crystal  space group  case  method  remark  result
rhombohedral Bi2AuRb2Cs3  R-3m, No. 166  -  LDA  -  theoretical band-gap energy 0.59 eV
rhombohedral CuLi4Br5  R3m, No. 160  Te substitutional on Br (site 3 of 5), 1 in 15  r2SCAN+rVV10  -  ΔE_sub 1.56 eV
PdAg4Sn  C2/m  (010) surface, 8.5 Å film  HSE12s  -  electronic density of states near the Fermi level (within about 0.2 eV) 0.247 states/eV per atom
cubic vanadium  Pm-3n, No. 223  neutral vanadium vacancy (12-fold site), 32-atom cell  r²SCAN  -  average displacement of first-nearest-neighbor atoms away from the defect site -0.008 Å; largest host-atom relaxation distance 0.045 Å
tetragonal Y2BaO2  I4/mmm, No. 139  (100) surface, 7.9 Å film  HSE06  doubtful: it includes the strain energy of another functional's geometry  surface energy per unit area 0.72 J m-2
MgPtPdAg  Pmmm  -  r²SCAN  -  unit-cell edge length a 3.850 Å; lattice constant b 4.012 Å; lattice parameter c 4.084 Å
tetragonal magnesium acetylide  P42/mnm, No. 136  Ru substitutional on Mg, 6.25% Ru  DD-r2SCANH  -  theoretical max. energy gap near EF 3.868 eV; theoretical highest occupied to lowest unoccupied eigenvalue gap 3.868 eV
AgZnInSe3  Cm  (010) surface, 4.1 Å film  r2SCAN+D3(BJ)-ATM  -  electron affinity (EA) 3.81 eV
Ga4Al2AsSb5  P3m1  Te substituting for Sb (site 3 of 5), 1 in 20  r²SCAN  -  unit-cell edge length a 4.312 Å; lattice parameter c 21.07 Å; average nearest-neighbor distance at the 4-coordinate dopant site 2.761 Å; ΔV_atom/V_atom 0.745 %
tetragonal AlGa6As7  I-4m2, No. 119  P substitutional on As (site 4 of 4), 1 in 14  r2SCAN+SOC  doubtful: it includes the strain energy of another functional's geometry  ΔE_sub -0.14 eV
rhombohedral ordered GaP0.625As0.375  R3m, No. 160  -  r²SCAN  -  unit-cell edge length a 3.911 Å; lattice parameter c 76.67 Å
In2AlPAs2  P3m1  neutral In-on-As antisite (site 2 of 4), 48-atom cell  r²SCAN  -  average displacement of first-nearest-neighbor atoms away from the defect site 0.152 Å; largest host-atom relaxation distance 0.196 Å
orthorhombic lead dioxide  Pnma, No. 62  Pt substitutional on Pb, 1 in 8  PET-OMat-S (machine-learned potential)  -  ΔE_sub 0.83 eV
CaGeO3 perovskite  Pnma  (001) surface, 10.5 Å film  vdW-DF  -  theoretical direct band gap 1.636 eV
orthorhombic VTa4Si  Amm2, No. 38  -  r²SCAN  -  ρ 13.50 g/cm³; mean distance to the closest neighbouring atom 2.729 Å; unit-cell edge length a 3.414 Å; lattice constant b 4.391 Å; lattice parameter c 13.17 Å; average distance from V to its 8 nearest neighbors 2.763 Å
Pb4CdS5  Immm  (100) surface, 4.1 Å film  r²SCAN  doubtful: the cells may differ in a second way, such as a distortion that only some of them made, so their differences needn't come from the stated change  theoretical band-gap energy 2.05 eV
VMo  P4/nmm  (110) surface, 10.8 Å film  MS-B86bl  -  electronic density of states near the Fermi level (within about 0.2 eV) 0.901 states/eV per atom
Zr3NbCu2  P4/mmm  -  HSE12s  -  electronic density of states near the Fermi level (within about 0.2 eV) 1.089 states/eV per atom
monoclinic Nb2Ti2C3  C2/m, No. 12  -  PBEsol+DMFT  -  largest screened d-shell local moment in the paramagnetic phase 0.050 Bohr magnetons; largest instantaneous d-shell moment m_inst 1.676 Bohr magnetons; m*/m_band 1.083
orthorhombic Al5Co6Ta  Cmmm, No. 65  (010) surface, 18.3 Å film  HSE06  -  electronic density of states near the Fermi level (within about 0.2 eV) 0.305 states/eV per atom; near-EF spin polarization 9.66 %; maximum spin magnetic moment on a single atom 1.437 Bohr magnetons
Rh4CoNi5  C2/m  (100) surface, 6.4 Å film  r2SCAN+rVV10  -  electronic density of states near the Fermi level (within about 0.2 eV) 0.917 states/eV per atom; near-EF spin polarization -62.37 %; maximum spin magnetic moment on a single atom 2.223 Bohr magnetons
Rh2Sn  Pnma  (110) surface, 6.7 Å film  HSE12  -  electronic density of states near the Fermi level (within about 0.2 eV) 0.397 states/eV per atom
tetragonal Zn2Pd9Hf  P4/mmm, No. 123  Ga substitutional on Zn, 1 in 4  BEEF-vdW  -  ΔE_sub -0.60 eV
tetragonal SnIn2Mg9  P4/mmm, No. 123  neutral missing In atom, 24-atom cell, from the pure elements  GGA-PBEsol  -  ΔEf 1.47 eV
monoclinic Sn2Ga19P15Sb6  Cm, No. 8  far pair  r²SCAN  -  unit-cell edge length a 7.010 Å; lattice constant b 12.13 Å; lattice parameter c 23.08 Å; d_min(Sn–Sn) 6.534 Å
monoclinic Al5Ga2As7  Cm, No. 8  neutral missing Al atom (site 2 of 5), 42-atom cell, from the pure elements  MACE-MPA-0 (machine-learned potential)  -  ΔEf 3.05 eV
orthorhombic NbVO4  Cmm2, No. 35  (100) surface, 13.1 Å film  GGA-PBEsol  -  electronic density of states near the Fermi level (within about 0.2 eV) 0.450 states/eV per atom; near-EF spin polarization 58.23 %; maximum spin magnetic moment on a single atom 1.337 Bohr magnetons
tetragonal cobalt distannide  I4/mcm, No. 140  (100) surface, 12.6 Å film  r²SCAN  -  surface energy per unit area 0.85 J m-2
monoclinic FeRbSe2  C2/c, No. 15  neutral missing Se atom, 32-atom cell  LDA  -  theoretical highest occupied to lowest unoccupied eigenvalue gap 0.103 eV
monoclinic Y4CSeS2  P2/m, No. 10  Br substitutional on S (site 2 of 2), 1 in 8  HSE06  -  ΔE_sub 1.21 eV
orthorhombic CuAsSe2  Pna21, No. 33  (100) surface, 7.6 Å film  r²SCAN  -  mean distance to the closest neighbouring atom 2.327 Å; film thickness measured between the outermost atomic centers 5.672 Å; min. internuclear distance 2.279 Å
triclinic AlGa6Sb7  P1, No. 1  neutral missing Ga atom (site 3 of 6), 28-atom cell  GGA-PBEsol  -  theoretical highest occupied to lowest unoccupied eigenvalue gap 0.000 eV